Simulation summary

Crystal; Space group; System; Method; Remark; Result
alpha-quartz silicon dioxide; -; F-vacancy pair (FO–VO), minimum-energy configuration at every charge state; DD-r²SCAN; not checked against measurements; "charge-state transition level (0/+) referenced to the VBM 6.75 eV; shift per unit pressure of the (+1/0) defect level measured from the valence band edge, ET − EV 94 meV/GPa; pressure coefficient of EC − ε(+1/0) 35 meV/GPa"
non-crystalline InGaZnO4 formed by cooling at 270 kelvin per picosecond; -; "O atom (bonded to 2 In and 1 Ga; 2.35 Å from the defect) at an O vacancy (charge 0; the missing O was bonded to 1 In, 1 Ga and 2 Zn; nearest metals In at 1.6 Å, Zn at 1.8 Å, Ga at 2.3 Å, Zn at 2.8 Å and Ga at 3.4 Å)"; LAK on r²SCAN geometries; "such values missed their lab check; a learned potential made the glass"; NQCC C_Q for ¹⁷O 6.17 MHz
θ-aluminum oxide; C2/m, No. 12; H-H pair (H_i–H_i), charge 0, Cs symmetry, local vibrational mode: the highest of 5, mainly a stretch of H-H; PBEsol at r²SCAN's lattice; -; ω_harm 4113 cm⁻¹
otherwise clean Si(001)-2×1; -; "reaction PHC(CH3)3* → PH* + H* + CH2C(CH3)2(g) (β-hydride elimination; the group's β H atom goes to a surface Si atom that is three or more bonds from its site) at the two atoms of one dimer (Si-PHC(CH3)3 and Si-H), 2.36 nm² cell"; r²SCAN+rVV10; "not checked against measurements; the surface rearranged as it relaxed"; "ΔE_rxn (separated products) 0.74 eV; reaction energy to the adsorbed products, before desorption 0.36 eV; desorption energy of the gas-phase product 0.38 eV"